Simulation summary

Sr2MnO4 in I4/mmm by r2SCAN meta-GGA (remark: not the ground state) → magnetic moment per atom 0.43 μB/atom
V2Cl2FBr3, sheet by r2SCAN meta-GGA → magnetic moment per atom 0.50 μB/atom
CrNb2CN2 in Imm2, #44 by GGA-PBEsol → magnetic moment per atom 0.30 μB/atom
FePtNi2 intermetallic in Pmmm, #47 by GGA-PBE → magnetic moment per atom 1.08 μB/atom
tantalum chromium selenide Ta3CrSe8, sheet by PW91 → magnetic moment per atom 0.13 μB/atom
TiLi in Pm-3m by r2SCAN meta-GGA → magnetic moment per atom 0.56 μB/atom
titanium chromium nitride TiCrN2 in P4/mmm, #123, (1 1 0)-oriented surface, 8.4 Å thick by DFT-LDA → magnetic moment per atom 0.62 μB/atom
manganese ditelluride(0 0 1) surface in Pa-3, #205, 6.7 Å thick by GGA-PBE (remark: doubtful) → magnetic moment per atom 1.10 μB/atom
iron germanide Fe3Ge, (111) film, t ≈ 8 Å, outermost Fe atoms replaced with Os by GGA-PBEsol → magnetic moment per atom 0.85 μB/atom
barium niobium manganese arsenide BaNbMnAs2 in I-4m2, #119, (1 0 0)-oriented surface, 6.0 Å thick by GGA-PBE → magnetic moment per atom 0.51 μB/atom
TiCo2Mn in Fm-3m by revPBE → magnetic moment per atom 1.21 μB/atom
NiPt in R-3m, (11-20) surface, 5.3 Å film by DFT-LDA → magnetic moment per atom 0.52 μB/atom
Mn2CuSn intermetallic in Ama2, #40 by DFT-LDA → magnetic moment per atom 0.99 μB/atom
iron nickel boride FeNiB in Ima2, #46 by GGA-PBEsol → magnetic moment per atom 0.73 μB/atom
CoFe intermetallic in R-3m, #166, (11-20)-oriented surface, 7.6 Å thick by GGA-PBE → magnetic moment per atom 2.15 μB/atom
TaCrN2 in P-6m2 by GGA-PBEsol → magnetic moment per atom 0.18 μB/atom
manganese cobalt silicide MnCo2Si, (110) film, t ≈ 8 Å, outermost Co atoms replaced with Ni by r2SCAN meta-GGA → magnetic moment per atom 1.24 μB/atom
manganese titanium oxide MnTi2O4 in Fd-3m, #227 by GGA-PBE → magnetic moment per atom 0.48 μB/atom
FeCoNi2 intermetallic in P4mm, #99 by GGA-PBEsol → magnetic moment per atom 1.34 μB/atom
1T-chromium ditelluride in P-3m1, #164, sheet, 2 layers thick by revPBE → magnetic moment per atom 0.82 μB/atom
cobalt tantalate(0 0 1) surface in P4_2/mnm, #136, 4.5 Å thick by r2SCAN meta-GGA → magnetic moment per atom 0.33 μB/atom
Fe3Co intermetallic in Pmma, #51, (1 0 0)-oriented surface, 7.9 Å thick by DFT-LDA → magnetic moment per atom 2.36 μB/atom
CoCu2, (0001) film, about 13 Å thick ({111} on the underlying cubic axes) by rVV10 → magnetic moment per atom 0.52 μB/atom
iron cobalt nitride FeCoN in Pmn2_1, #31, (1 0 0)-oriented surface, 4.2 Å thick by DFT-LDA → magnetic moment per atom 0.84 μB/atom